* LiCu$_{2}$Sn (P6$_{3}$/mmc), (10-11) facet: r2SCAN meta-GGA surface energy 1.10 J m-2
* Pb$_{2}$TiO$_{4}$ (P4$_{2}$/mbc), (221) facet: r2SCAN meta-GGA (remark: perhaps lowered by a distortion) surface energy 0.50 J m-2
* Ba$_{2}$ZrF$_{8}$ (Pnma), (112) facet: r2SCAN+rVV10 surface energy 0.60 J m-2
* Cs6PtBi2 (R-3m), (10-11) surface: r2SCAN meta-GGA surface energy 0.15 J m-2
* La$_{3}$BiO$_{7}$ (Cmcm), (001) facet: r2SCAN meta-GGA surface energy 1.03 J m-2
* SrNd$_{2}$Te$_{4}$ (P2/m), (10-1) facet: r2SCAN+rVV10 surface energy 0.49 J m-2
* Cu2VTe2 (I-42d), (112) surface: r2SCAN+rVV10 (remark: may be polar) surface energy 0.63 J m-2
* TlLaTeSe (F-43m), (111) facet: r2SCAN meta-GGA surface energy 0.42 J m-2
* TaPt3 (Pmmn), (201) surface: r2SCAN meta-GGA surface energy 2.21 J m-2
* Mg$_{3}$InGaSn$_{3}$Sb$_{8}$ (P-4), (111) facet: r2SCAN meta-GGA (remark: may be polar) surface energy 0.54 J m-2
* Y$_{3}$InCN (P6$_{3}$mc), (10-10) facet: r2SCAN meta-GGA surface energy 1.03 J m-2
* ordered Ga$_{0.25}$Al$_{0.75}$Sb (P-43m), (110) facet: r2SCAN+rVV10 surface energy 0.75 J m-2
* Heusler Ni$_{2}$ZrAl, (331) facet, non-spin-polarized: r2SCAN meta-GGA surface energy 2.00 J m-2
* LuPtSn (P-62m), (30-32) facet: r2SCAN meta-GGA surface energy 1.21 J m-2
* CdIn$_{2}$SnAs$_{4}$ (I-4), (114) facet: r2SCAN+rVV10 surface energy 0.78 J m-2
* Zr$_{5}$SnTe$_{2}$ (I4/mcm), (211) facet: r2SCAN+rVV10 surface energy 1.38 J m-2